We ran r2SCAN on SrNi4C [P6/mmm] and found that its net moment is 0.0 μB/atom.